Mo((CH3)3CN)2Cl2 adsorbed on Mo(110) precovered with 5.7 CH3 per nm², in-plane cell area 1.75 nm²
functional: rev-vdW-DF2
remark: a ligand has nearly left the adsorbed molecule
shortest bond from adsorbate Mo to surface Mo: 2.56 Å
shortest bond from adsorbate N to surface Mo: 2.02 Å
shortest bond from adsorbate Cl to surface Mo: 2.52 Å
longest C-C bond length within the adsorbate: 1.54 Å
longest Mo-N bond length within the adsorbate: 1.94 Å
longest C-N bond length within the adsorbate: 1.49 Å